DFT results

MoOI(ads) → MoO(ads) + I(ads) on Si-terminated tetragonal MoSi2(112) / optB88-vdW//rev-vdW-DF2 (remark: this method puts whole depositions too far uphill) / energy of reaction with all species adsorbed separately: 0.28 eV
isolated neutral Cr–Xe atom pair, lowest electronic state found, head-on collision, by centre-of-mass energy / scalar-relativistic PBE0 (remark: not checked against measurements) / apsis of the collision at 1 eV: 2.393 angstrom / apsis of the collision at 3 eV: 2.098 angstrom / apsis of the collision at 10 eV: 1.764 angstrom / apsis of the collision at 30 eV: 1.458 angstrom / apsis of the collision at 100 eV: 1.141 angstrom / apsis of the collision at 300 eV: 0.874 angstrom
the gas-phase reaction Ga(OtBu)3 + H2S → Ga(OtBu)2(SH) + tBuOH / ωB97M-V//PBE0-D3(BJ) (remark: not checked against measurements; the reactants first form a complex; the barrier from the reactants' complex may be much higher) / ΔH‡ (298 K), one step, relative to separated reactants: -19.6 kJ mol⁻¹ / single-step activation free energy from separated reactants at 298 K and 1 bar: 26 kJ mol⁻¹ / single-step activation free energy from separated reactants at 500 K and 1 bar: 58 kJ mol⁻¹ / single-step activation free energy from separated reactants at 700 K and 1 bar: 90 kJ mol⁻¹
alpha-quartz silica, Fe(Si), net spin 4 μB at charge 0 and 5 μB at charge -1, in a metastable form at charge -1 / r²SCAN (remark: from an extrapolated curve; such barriers missed their lab check, and real ones can be far lower) / classical hole-capture energy barrier from the crossing of the configuration-coordinate curves, initial charge -1: 0.29 eV
beta-silicon nitride, Ti(Si)–H(i) complex, charge -2, spin 1/2, about Cs symmetry, nucleus: Si with 4 N at 1.63 to 1.76 Å, 3.02 Å from the atom with the most spin, mean of 2 alike / r2SCAN on HSE06 geometries (remark: the isotropic part lacks core polarization) / Fermi-contact hyperfine coupling a for silicon-29: -2.60 MHz / axial spin-dipolar term b of the ²⁹Si A-tensor (A∥ = a_iso + 2b): 0.75 MHz
gas-phase dissociative electron attachment e⁻ + MgCl(OMe) → MgCl⁻ + OCH3 / CCSD(T)//ωB97X-D3(BJ) (remark: not checked against measurements) / thermodynamic threshold (T = 0 K): 2.57 eV
interstitial hydrogen in amorphous Ga2O3, charge -1, as a hydroxyl whose O is bonded to Ga at 1.99 Å, Ga at 2.04 Å, Ga at 2.04 Å, with the next O 1.47 Å from H / r²SCAN (remark: a learned potential made the glass; this method's wavenumbers just missed their lab check) / O-H stretching frequency in the harmonic approximation: 2757 cm-1 / length of the O–H bond: 1.011 angstrom / H Bader charge: 0.64 e
a single Rh adatom on Rh(111) under 1.5% of biaxial tension / PBEsol (remark: the same calculation in r2SCAN+rVV10 missed its lab check on metal adatoms; functionals disagree on its spin) / adatom adsorption energy E_ads (gas-phase atom as zero, negative if bound): -5.035 eV
P21/c monoclinic phase of HfO2 with Lu dopants at 6.25% of cation sites and charge-neutralizing O vacancies at 1.56% of sites, clamped to the polar phase's (001) plane at 0% biaxial strain, in its own lowest orientation, one quasi-random Hf30Lu2O63 cell / r2SCAN+rVV10 (remark: not checked against measurements) / smallest pseudocubic lattice constant: 5.029 angstrom / b_pc (a_pc ≤ b_pc ≤ c_pc): 5.238 angstrom / longest pseudocubic lattice parameter: 5.261 angstrom
monoclinic-phase HfO2(-111) with no adsorbates, reaction MoCl5 → MoCl4* + Cl* (dissociative adsorption), 1.31 nm² cell / ωB97M-V//r2SCAN+rVV10 (remark: not checked against measurements) / adsorption energy of the reactant before it reacts (negative values mean binding): -3.83 eV / reaction energy relative to the separated reactants: -4.11 eV
a-In-Ga-O (cation ratio In:Ga = 1:5), O atom (bonded to 3 Ga; 3.69 Å from the defect) at interstitial H (charge +1; as a hydroxyl; nearest metals Ga at 2.3 Å, Ga at 2.4 Å, Ga at 2.5 Å, Ga at 2.8 Å and Ga at 3.4 Å) / r²SCAN (remark: not checked against measurements; a learned potential made the glass; includes a lasting rearrangement of the glass; without the cell's charged background, about 0.2 eV higher per unit of positive charge; with the core hole its sign may differ) / initial-state O 1s binding energy relative to the average for oxygen in the defect-free film: 0.85 eV / initial-state chemical shift of the O 1s XPS binding energy from the same atom's defect-free value: 0.18 eV
gas-phase DEA reaction AsClBr + e⁻ → AsCl + Br⁻ / PBE0-D3(BJ)//ωB97X-D3(BJ) (remark: not checked against measurements) / thermodynamic threshold (T = 0 K): -0.57 eV
a-InGaZnO (In:Ga:Zn = 2:3:1), Zn atom (bonded to 5 O at 1.95 to 2.29 Å), defect-free, quenched sample 2 / r2SCAN with semicore states (remark: such values missed their lab check; a learned potential made the glass) / ⁶⁷Zn quadrupole coupling constant (C_Q): -23.3 MHz
elementary step Al(CH3CH(CH3)O)Cl* → AlCl* + CH3CH(CH3)O* over γ-TiAl(110) with Al termination / r2SCAN+rVV10//rev-vdW-DF2 (remark: the same calculation in rev-vdW-DF2 missed its lab check; the slab's lower magnetic state isn't used) / E_a from the adsorbed reactant: 0.74 eV
silicon, Pt(Si)–O(i) complex, charge -1, spin 1/2, about Cs symmetry, nucleus: Si with 4 Si at 2.35 to 2.37 Å, 3.81 Å from the atom with the most spin, mean of 2 alike / HSE06 (remark: sensitive to the k-mesh) / integrated spin magnetization in the atom's Voronoi volume: 0.042 electrons / site-projected net spin of s character (PAW sphere): 0.004 electrons / N_p↑ − N_p↓ in the atom's PAW sphere: 0.008 electrons / d-orbital spin population in the atom's PAW sphere: 0.004 electrons
tetragonal (P42/nmc) ZrO2 co-doped with Gd on 6.25% and Si on 3.12% of the cation sites, with compensating vacancies on 1.56% of the O sites, stress-free, one quasi-random Zr29Gd2SiO63 cell / r2SCAN+rVV10 / mean Born effective charge on Gd atoms: 4.07 e / mean Born effective charge on Zr atoms: 5.39 e / mean Born effective charge on Si atoms: 3.76 e / mean Born effective charge on O atoms: -2.67 e
amorphous WO3 surface bearing 4.1 OH groups per square nanometer, a model of the native oxide on W metal, inhibitor layer of acetylacetone (enol) (bound by Hacac → C5H7O2* + H*), 1.46 nm² cell / HSE06-D3(BJ)//r2SCAN+rVV10 (remark: r2SCAN+rVV10 missed its lab check on layers' densities and losses; one more molecule would fit; one patch of a glass that a learned potential made; this layer may not form) / mean reaction energy of the molecules added between 0 and 0.7 per nm²: -1.16 eV / mean reaction energy of the molecules added between 0.7 and 1.4 per nm²: -0.10 eV
InGaZnO4 (amorphous, low density, 5.53 g/cm³), Zn atom (neighbours O at 1.93, 1.99 and 2.04 Å; H at 1.76 Å; nearest metal Zn at 3.02 Å; 1.76 Å from the defect) at an O vacancy holding two H (charge +2; as one H on metal and a hydroxyl; the missing O was bonded to 1 In, 1 Ga and 1 Zn; nearest metals Zn at 1.9 Å, In at 2.1 Å, Ga at 2.7 Å, Zn at 3.4 Å and Zn at 3.4 Å) / LAK ΔSCF on r2SCAN geometries (remark: not checked against measurements; a learned potential made the glass; without the cell's charged background, about 0.2 eV higher per unit of positive charge) / ΔBE(Zn 2p) relative to the Zn mean in the defect-free film: 0.62 eV
Mo native oxide, modeled as a-MoO3 with 4.1 OH/nm², reaction O-H* + Hf(NO3)4 → O-Hf(NO3)3* + HNO3, 1.46 nm² cell, gas at 10 Pa / transition-state theory on ωB97M-V//r2SCAN+rVV10 (remark: r2SCAN+rVV10 missed its lab check on sticking probabilities; a structure isn't fully relaxed; one patch of a glass that a learned potential made) / log10 of the net turnover frequency in s⁻¹ at 150 °C, neglecting competing reactions: 1.8 / log10 of the net turnover frequency in s⁻¹ at 250 °C, neglecting competing reactions: 1.3 / log10 of the net turnover frequency in s⁻¹ at 350 °C, neglecting competing reactions: 0.9 / log10 of the net turnover frequency in s⁻¹ at 450 °C, neglecting competing reactions: 0.7
aqueous [MnCl4(H2O)2]⁻, octahedral, quintet / ωB97M-V/SMD//B3LYP-D4 with no outer waters / Mn charge in Knizia's intrinsic atomic orbital scheme: 1.43 e / mean IAO charge of the coordinated chlorine atoms: -0.64 e / average H2O ligand charge (IAO): 0.06 e / q_IAO(most positive H): 0.423 e / N_α − N_β on Mn: 4.07
reaction CFBrI(g) → CBrI(g) + F(g) / r2SCAN-D4//ωB97X-D3(BJ) (remark: not checked against measurements) / dissociation energy at 0 K: 4.44 eV
C(CH2CH3)(O)CCCHCHCH ring adsorbed on Mo(321) / rev-vdW-DF2 / net charge of the adsorbed species by Bader analysis: -2.25 e / ΔΦ upon adsorption (1 adsorbate per 1.11 nm²): -0.50 eV / ω_max of the adsorbate (harmonic): 3051 cm-1
ruthenium monosilicide (Pm-3m, #221), chemical (antisite) disorder, long-range order parameter 0.51, where 1 is ordered and 0 random, atoms at rest, averaged over directions / r2SCAN + Kubo-Greenwood on PBEsol geometries (remark: not checked against measurements; the true value may be far higher, owing to localization; the lattice partly rebuilt itself on relaxing; a cell changed shape, which a film might not allow) / residual (zero-temperature) resistivity: 342 μΩ·cm
amorphous In-Ga-Zn oxide (In:Ga:Zn = 3:2:1), O atom (bonded to 2 Ga; 3.74 Å from the defect) at an O vacancy holding two H (charge +2; as one H on metal and a hydroxyl; the missing O was bonded to 2 In, 1 Ga and 1 Zn; nearest metals Ga at 1.9 Å, Zn at 2.4 Å, In at 2.7 Å, In at 3.0 Å and In at 3.7 Å) / r²SCAN (remark: such values missed their lab check; a learned potential made the glass) / C_Q(¹⁷O): 5.34 MHz / electric field gradient asymmetry parameter: 0.14
iridium (Fm-3m, #225), self-supporting film (orientation (100), thickness 0.77 nm), 4 atomic layers, 300 K, current along [011] / PBEsol on rescaled r2SCAN geometries (remark: not checked against measurements) / ballistic conductance per unit width: 22.2 G₀/nm / Sharvin conductance per unit area: 2.24 ×10¹⁵ S/m² / Sharvin conductance per unit area relative to the bulk value: 1.10 / electrical conductivity normalized to the bulk value for the same constant relaxation time: 0.760
diamond (carbon), Rh(C) / DD-RSH-CAM / ZPL for capture of a valence-band hole (initial charge state 0): 3.12 eV / d_FC (hole capture, initial charge state 0): 0.33 eV / mean phonon energy ħω for hole capture at q = 0: 94 meV / Huang–Rhys factor (lower bound) for hole capture in the 0 charge state: 3.6 / classical barrier for nonradiative hole capture in charge state 0: 5.79 eV / photoluminescence peak energy for radiative recombination of a valence-band hole with the defect in charge state 0: 2.78 eV
the reaction Zn(C2H5)2F* + RuOF3* → RuO(C2H5)F3* + Zn(C2H5)F* on Ru(0001) / harmonic transition-state theory on RPBE//rev-vdW-DF2 (remark: further bonds break past the saddle) / log10(k_f/s⁻¹) at 200 °C, per site at unit coverages: 3.8 / log10(k_f/s⁻¹) at 300 °C, per site at unit coverages: 5.3 / log10(k_f/s⁻¹) at 400 °C, per site at unit coverages: 6.4 / log10 of the reverse rate constant in s⁻¹ at 300 °C, per site at unit coverages: -0.2
isolated neutral He–Te atom pair, lowest electronic state found, head-on collision, by centre-of-mass energy / scalar-relativistic Hartree-Fock (remark: not checked against measurements) / apsis of the collision at 1 eV: 2.120 angstrom / apsis of the collision at 3 eV: 1.617 angstrom / apsis of the collision at 10 eV: 1.203 angstrom / apsis of the collision at 30 eV: 0.948 angstrom / apsis of the collision at 100 eV: 0.689 angstrom / apsis of the collision at 300 eV: 0.4663 angstrom
isolated Cu adatom on W(110) / transition-state theory on r2SCAN+rVV10 (remark: this method missed its lab check on barriers) / jump rate per path along the easiest diffusion direction at 25 °C: 2.7e+06 s⁻¹ / jump rate per path along the easiest diffusion direction at 100 °C: 3.4e+07 s⁻¹ / jump rate per path along the easiest diffusion direction at 250 °C: 6.1e+08 s⁻¹ / jump rate per path along the easiest diffusion direction at 400 °C: 3e+09 s⁻¹
AlBr2I(ads) → AlBrI(ads) + Br(ads) on Al-terminated Al3Ti(110) / r2SCAN+rVV10//rev-vdW-DF2 (remark: the same calculation in rev-vdW-DF2 missed its lab check) / E_a from the adsorbed reactant: 0.10 eV / transition-state energy relative to the gas-phase reactant: -2.24 eV
bilayer of GaSe-type In2SSe (Se-In-In-S from the bottom) on InSe in AbbA CbbC stacking, sites lettered from the bottom, anions in capitals, strained to a common lattice / rev-vdW-DF2 (remark: not checked against measurements) / potential step (top vacuum minus bottom vacuum): -231.5 mV / interlayer shear mode of rigid layers: 14.1 cm-1 / interlayer breathing mode frequency in the rigid-layer approximation: 22.8 cm-1
ruthenium aluminide (Pm-3m, #221), [010]-oriented step edge on the aluminum-terminated (100) face, unreconstructed, one layer high, from the vicinal (201) surface with terraces 6.0 Å wide, lowest-energy edge termination in PBEsol at midway chemical potentials, whose least coordinated atom is Al with 6 neighbours, with 0.5 more Al atoms per period than the crystal and its terraces would have, for the Al atom with 12 neighbours within 3.09 Å / PBEsol / outward displacement from the bulk position normal to the vicinal surface: -0.05 angstrom / average bond length change relative to bulk: -0.8 %